First-principles data

* AlSiTe [R3̄m], at T = 600 K: r²SCAN+rVV10 median speed of heat-carrying phonons along the highest-κ direction 2.1 km/s, median τph (heat carriers, highest-κ direction) 23 ps
* LaPdSbO6 [P312], electrons: HSE06 with spin–orbit coupling highest power factor normalised by the relaxation time at 300 K 14 ×10¹⁰ W/(m K² s), highest power factor normalised by the relaxation time at 600 K 28 ×10¹⁰ W/(m K² s), highest power factor normalised by the relaxation time at 900 K 31 ×10¹⁰ W/(m K² s)
* Y₃AuO₆ [P1̄]: r2SCAN meta-GGA closest Au–O contact distance 2.00 angstrom, closest Y–O contact distance 2.21 angstrom
* Cs₂LaCuBr₆ [P3̄m1]: r²SCAN+rVV10 atomic volume 34.4 Å^3/atom
* monoclinic tantalum trisulfide: r²SCAN+rVV10 DOS at EF with SOC 0.10 per eV per atom, cohesive energy with SOC 5.22 eV per atom
* Ag₂CdSiTeSe₃ [Cm]: r²SCAN+rVV10 and r²SCAN max. longitudinal piezo coefficient e 0.26 C/m2, largest longitudinal piezoelectric charge coefficient 8.2 pC/N, largest shear piezoelectric modulus d 14.1 pC/N, abs(dh) 0.7 pC/N, longitudinal g_max 86.6 mV m/N, highest electromechanical coupling constant K² (thickness mode) 0.9 %
* YAgSe₂ [P2₁2₁2₁]: r²SCAN with spin–orbit coupling intrinsic a-axis conductivity per unit relaxation time (σa/τ) at T = 900 K 0.00053 ×10¹⁸ per Ω m s, relaxation-time-normalized electrical conductivity of the undoped crystal parallel to the b axis at 900 K 0.00039 ×10¹⁸ per Ω m s, intrinsic electrical conductivity in the c direction divided by the relaxation time at 900 K 0.00023 ×10¹⁸ per Ω m s
* A-type promethium oxide, p-type conduction: r²SCAN with spin–orbit coupling Seebeck coefficient at 300 K and a carrier concentration of 1e+18 cm⁻³ 608 μV/K, Seebeck coefficient at 300 K and a carrier concentration of 1e+19 cm⁻³ 414 μV/K, Seebeck coefficient at 300 K and a carrier concentration of 1e+20 cm⁻³ 245 μV/K, Seebeck coefficient at 300 K and a carrier concentration of 1e+21 cm⁻³ 138 μV/K
* KLaP₂S₆ [P2₁/c]: r2SCAN meta-GGA phonon cutoff frequency 644 cm⁻¹, highest zone-centre LO frequency 644 cm⁻¹, average phonon wavenumber 245 cm⁻¹, Debye temperature from the mean lattice vibrational frequency 470 K, largest phonon DOS gap 99 cm⁻¹, E_ZPE 45.5 meV/atom
* PbCdO₃ [Pnma]: r²SCAN with spin–orbit coupling (remark: The undoped crystal's own electrons and holes change the coefficient by 10 μV/K or more up to 10¹⁹ per cm³ at 300 K, up to 10²⁰ at 600 K and up to 10²¹ at 900 K, and the second set's often at heavier doping and lower temperature too. Those values, of which some even have their sign reversed, hang on the gap, and on giving electrons and holes the same relaxation time. r2SCAN usually makes a gap too narrow. HSE06 gives these bands a gap of 0.80 eV) ni at 300 K 6.9e+17 cm^-3, ni at 600 K 1e+19 cm^-3, ni at 900 K 3.1e+19 cm^-3
* Na₂BaMg(PO₄)₂ [P3̄], p-type conduction: HSE06 with spin–orbit coupling highest power factor normalised by the relaxation time at 300 K 24 ×10¹⁰ W/(m K² s), highest power factor normalised by the relaxation time at 600 K 31 ×10¹⁰ W/(m K² s), highest power factor normalised by the relaxation time at 900 K 31 ×10¹⁰ W/(m K² s)
* Y₂VO₄(AsO₄) [I4̄m2], at T = 300 K: r2SCAN meta-GGA 3rd-order/2nd-order force ratio in percent for thermal displacements with classical statistics 14, % of heat-carrying phonon scattering from 4ph processes 6, coherences' conductivity κC as a percentage of total lattice thermal conductivity 4